| Compound | Case | Theory | Remark | Result |
|---|---|---|---|---|
| bond-switching model of amorphous SiO<sub>2</sub> at normal density | reaction Si-O + HF → Si-F + H-O of one molecule with one Si-O bond, one bond selected for low E<sub>TS</sub>, r = 1.62 Å, CN(attacked Si) = 4 O, CN(leaving O) = 2 Si, θ(Si–O–Si) = 122° | rev-vdW-DF2 on r²SCAN+rVV10 geometries | the same calculation in r2SCAN+rVV10 missed its lab check on reaction energies; the glass is a bond-switching model; the attacked bond doesn't fully break | energy of reaction from the separated gas molecule and glass, negative when energetically favored -0.51 eV |
| CO<sub>2</sub>* dissociation to CO* + O* on the TiN(100) surface exposing both N and Ti | - | rev-vdW-DF2 | not checked against measurements | reaction energy at infinite separation of the adsorbed species 0.19 eV |